Simulation summary

## Al2GeSiY2 (Amm2), (010) face, 6.0 Å film
PBE results
work function: 3.16 eV

## BN2Na3 (P2_1/c), neutral Na monovacancy (4-fold site), 24-atom cell, from the pure elements
r²SCAN results
defect formation energy: 2.74 eV

## SSeZn2 (Pmn2_1), (100) face, 7.8 Å film
PBE+U results
electron affinity: 3.45 eV

## HfO4Sn (Cmmm), neutral O monovacancy (next to 2 Hf and 1 Sn), under -0.75% of biaxial strain in the (001) plane ({001} on the underlying tetragonal axes), 24-atom cell
PBEsol results
mean outward shift of the defect site's first shell of neighbours: -0.109 Å
largest shift of a host atom: 0.643 Å

## CNbTa (P3m1), Sc incorporated on the Nb sublattice, 1 in 9
PBE results
remark: doubtful: it includes the strain energy of another functional's geometry
substitution energy: 0.34 eV

## Pb3C2Ge (P3m1)
revPBE+D3(BJ) results
density of states within about 0.4 eV of the Fermi level: 0.207 states/eV per atom

## Suzuki phase F8Li6Mg, neutral F monovacancy (5-fold site), 30-atom cell
revPBE results
calculated widest gap near the Fermi level: 5.387 eV
calculated gap between filled and empty levels: 1.154 eV

## NbSi3C4 (P3m1), Ga substituting for Si (site 2 of 3), 1 in 12
r²SCAN results
lattice constant a: 3.154 Å
lattice constant c: 10.62 Å
mean distance from the doped site to its 4 nearest neighbours: 2.018 Å
change in volume per atom: 1.319 %

## beta-Si3N4 (P63/m), (0001) surface, 5.8 Å film
PET-OMAD-S (machine-learned potential) results
surface energy: 2.75 J/m²
measured: Si3N4 (phase not stated): mean surface energy = 1.8 J/m² (clean powder)

## NbSi4Ti (Amm2), (010) face, 7.0 Å film
MACE-MPA-0 (machine-learned potential) results
surface energy: 2.07 J/m²

## B2 nickel monoaluminide (Pm-3m), (110) face, 12.2 Å film
LDA results
remark: doubtful: it includes the strain energy of another functional's geometry
surface energy: 1.91 J/m²

## PdTeSe (P3m1), (11-20) surface, 5.9 Å film
r²SCAN results
density of states within about 0.2 eV of the Fermi level: 0.299 states/eV per atom

## PdAl, (001) film, about 7 Å thick, with Pt for the outermost Al
PBE results
work function: 4.89 eV

## fluorite-type SrCl2 (Fm-3m), (110) surface, 22.0 Å film
PBEsol results
ionization potential: 6.16 eV

## rock-salt titanium mononitride (Fm-3m), O incorporated on the N sublattice, 1 in 16
PBEsol results
lattice constant a: 4.209 Å
mean distance from the doped site to its 6 nearest neighbours: 2.196 Å
change in volume per atom: 0.312 %

## AgCuS (silver copper sulfide) (Pnma), (010) face, 7.9 Å film
PBEsol results
ionization potential: 5.50 eV